DFT results

Calculations on Li2Sr2CTe (Pmn21, No. 31) (-0.8% uniaxial strain parallel to [100]) with DFT (PBEsol) yield a calculated electronic band gap of 0.53 eV.

With HSE06@PBE, we obtain for SnZnO2 (P4mm, No. 99) (at 6 GPa) a calculated electronic band gap of 1.04 eV.

Calculations on Li6Hf2O7 (C2/c) (-3% biaxial strain in the (001) plane) with HSE06@PBE yield a calculated electronic band gap of 5.97 eV.

Calculations on Re4SeTe7 (P3m1, No. 156) with DFT (LDA) yield a calculated electronic band gap of 0.00 eV.